When CoMnRhSi in F-43m is calculated with PBEsol, the density of states within about 0.2 eV of the Fermi energy is 0.282 states/eV per atom, the mean Fermi velocity ⟨v$_{F}$⟩ is 5.685 10⁵ m/s, the DOS spin polarization near E$_{F}$ is 82.76 %, the modulus of rigidity (Hill average) is 90.88 GPa, the isotropic Young's modulus in the Voigt–Reuss–Hill (VRH) scheme is 241.7 GPa and the elastic tensor component C$_{11}$ is 318.7 GPa.